Computed values

With HSE06, we obtain for the (100) surface of CuIrS2 (space group P2/m) (5.9 Å film) a calculated band gap of 1.5 eV.